First-principles data

crystal  symmetry  method  remark  energy of mixing ΔE_mix (reference states: SrAlNbO₅ and BaAlNbO₅, both in space group C2/c) [meV per atom]
BaSrAl2Nb2O10  C2  vdW-DF3-opt2  doubtful: it includes the strain energy of another functional's geometry  -0.997